DFT results

- clean TiN(100) surface, reaction [CH3O]* + Ru(tmm)(CO)3 → [CH3O]Ru(tmm)(CO)2* + CO (Ru(tmm)(CO)3 = tricarbonyl(trimethylenemethane)ruthenium) at a full inhibitor layer of trimethoxy(phenyl)silane (bound by SiPh(OMe)3 → SiC8H11O2* + CH3O*; 1.1 per nm²), 1.78 nm² cell: r²SCAN+rVV10 (remark: not checked against measurements) reaction energy before product desorption, relative to the separated reactants -0.02 eV, ΔE_r for non-interacting reactants going to non-interacting products 0.64 eV
- amorphous HfO2 with 6.7 OH per nm², reaction Hf(NMe2)4 → HfC8H24N4(H)* (in which the surface's O-H bond parts, with what it took from the surface in brackets; Hf(NMe2)4 = tetrakis(dimethylamido)hafnium) at a full inhibitor layer of isopropanol (bound by iPrOH + OH* → C3H7O* + H2O; 5.0 per nm²), 1.19 nm² cell: r²SCAN+rVV10 (remark: not checked against measurements; a product has no bond to the surface, and might desorb; one patch of a glass that a learned potential made) reaction energy before product desorption, relative to the separated reactants 0.57 eV
- hydroxylated (-111) surface of monoclinic ZrO2, with 4.5 bridging OH groups per nm², reaction MoCl5 → MoCl4* + Cl* at a full inhibitor layer of ethanol (bound by EtOH + OH* → C2H5O* + H2O; 4.5 per nm²), less one molecule per cell,, 1.33 nm² cell: rev-vdW-DF2//r²SCAN+rVV10 (remark: not checked against measurements; in the adsorbed product the ligand only bridges to the surface; other bonds change too) reaction energy before product desorption, relative to the separated reactants -2.37 eV
- adsorbate-free amorphous Al2O3, reaction Ru(tmm)(CO)3 → Ru(tmm)(CO)2* + CO (Ru(tmm)(CO)3 = tricarbonyl(trimethylenemethane)ruthenium) at a full inhibitor layer of aniline (bound by aniline → C6H6N* + H*; 2.7 per nm²), 1.11 nm² cell: ωB97M-V//r²SCAN+rVV10 (remark: not checked against measurements; one patch of a glass that a learned potential made) reaction energy before product desorption, relative to the separated reactants 1.32 eV, ΔE_r for non-interacting reactants going to non-interacting products 1.16 eV
- clean Cu(111), reaction [C4H9S]* + CoCp(CO)2 → [C4H9S]Co(C5H5)(CO)* + CO (CoCp(CO)2 = dicarbonyl(cyclopentadienyl)cobalt) at a full inhibitor layer of butanethiol (bound by BuSH → C4H9S* + ½ H2; 6.1 per nm²), less one molecule per cell,, 1.48 nm² cell: r²SCAN+rVV10 (remark: not checked against measurements) reaction energy before product desorption, relative to the separated reactants 0.96 eV, ΔE_r for non-interacting reactants going to non-interacting products 1.36 eV
- α-cristobalite SiO2(101) surface with a single-silanol density of 4.9 nm⁻², reaction O-H* + Mo(PhEt)2 → O-Mo(PhEt)(PhEt·H)* (Mo(PhEt)2 = bis(ethylbenzene)molybdenum), 1.63 nm² cell: optB88-vdW//r²SCAN+rVV10 (remark: not checked against measurements) reaction energy before product desorption, relative to the separated reactants -0.97 eV
- Si(110), with one H on each top Si atom, reaction Si-H* + Hf(NEtMe)4 → Si-NEtMe* + HfH(NEtMe)3 (Hf(NEtMe)4 = tetrakis(ethylmethylamido)hafnium), 1.25 nm² cell: r²SCAN+rVV10 (remark: not checked against measurements) ΔE_r for non-interacting reactants going to non-interacting products 0.67 eV
- OH-covered wurtzite CoO(0001) (5.7 bridging OH/nm²) as a model for the native oxide on Co, reaction [C6H6N]* + MoO2Cl2 → Cl* + [C6H6N]MoO2Cl at a full inhibitor layer of aniline (bound by aniline + OH* → C6H6N* + H2O; 3.6 per nm²), less one molecule per cell,, 1.40 nm² cell: r²SCAN+rVV10 (remark: not checked against measurements; other bonds change too) ΔE_r for non-interacting reactants going to non-interacting products -0.29 eV
- bare W(110), reaction [C4H9S]* + MoCl5 → Cl* + [C4H9S]MoCl4 at a full inhibitor layer of butanethiol (bound by BuSH → C4H9S* + ½ H2; 6.1 per nm²), 1.48 nm² cell: optB88-vdW//r²SCAN+rVV10 (remark: not checked against measurements; other bonds change too) reaction energy before product desorption, relative to the separated reactants 0.47 eV
- clean Ru(0001), reaction C12H28NSi* → CH2* + C11H26NSi* at a full inhibitor layer of (dimethylamino)dimethyl(octyl)silane (bound by SiMe2(nOct)(NMe2) → SiC12H28N* + ½ H2; 1.9 per nm²), 1.57 nm² cell: rev-vdW-DF2//r²SCAN+rVV10 (remark: r2SCAN+rVV10 missed its lab check on layers' densities and losses; some of the layer's molecules broke further as it was packed; the products may lie far above their lowest places; the reference surface relaxed to a lower form) heat of reaction at the DFT energy level (ΔE), to adsorbed products 0.10 eV
- Si0.5Ge0.5(100), with OH on each dimer's Si and H on its Ge, on alternate sides of the row, reaction Ru(tmm)(CO)3 → Ru(tmm)(CO)2* + CO (Ru(tmm)(CO)3 = tricarbonyl(trimethylenemethane)ruthenium), 1.22 nm² cell: ωB97M-V//r²SCAN+rVV10 (remark: not checked against measurements; one random arrangement of the alloy) reaction energy before product desorption, relative to the separated reactants 0.36 eV, ΔE_r for non-interacting reactants going to non-interacting products 0.63 eV, desorption energy of the gaseous by-product 0.27 eV
- bare cubic TaN(100), distorted, reaction C2H3O2* + H2 → AcOH + H* at a full inhibitor layer of acetic acid (bound by AcOH → C2H3O2* + ½ H2; 5.2 per nm²), 1.54 nm² cell: r²SCAN+rVV10 (remark: this method missed its lab check on layers' densities and losses; a structure isn't fully relaxed; the ideal slab's distortion is peculiar to this cell) ΔE_r for non-interacting reactants going to non-interacting products 2.80 eV, desorption energy of the gaseous by-product 1.86 eV
- amorphous Si3N4 functionalized with fluorine at 4.3 atoms/nm² and NH at 4.3 groups/nm², reaction N-H* + Ru(dmbd)(CO)3 → N-Ru(CO)3(dmbd·H)* (Ru(dmbd)(CO)3 = tricarbonyl(2,3-dimethylbutadiene)ruthenium), 1.16 nm² cell: optB88-vdW//r²SCAN+rVV10 (remark: not checked against measurements; its edge-sharing tetrahedra may be unusually reactive; one patch of a glass that a learned potential made; the slab has a lower form) reaction energy before product desorption, relative to the separated reactants -0.31 eV
- clean Mo(110), reaction CoCp(CO)2 → C7H4CoO2* + H* (by C-H scission; CoCp(CO)2 = dicarbonyl(cyclopentadienyl)cobalt), 1.12 nm² cell: optB88-vdW//r²SCAN+rVV10 (remark: not checked against measurements) reaction energy before product desorption, relative to the separated reactants -4.11 eV
- clean Co(0001), reaction CoCp(CO)2 → Co(C5H5)(CO)* + CO* (CoCp(CO)2 = dicarbonyl(cyclopentadienyl)cobalt) at a full inhibitor layer of (dimethylamino)trimethylsilane (bound by SiMe3(NMe2) → SiC5H14N* + ½ H2; 2.0 per nm²), 1.47 nm² cell: rev-vdW-DF2//r²SCAN+rVV10 (remark: not checked against measurements) reaction energy before product desorption, relative to the separated reactants -1.62 eV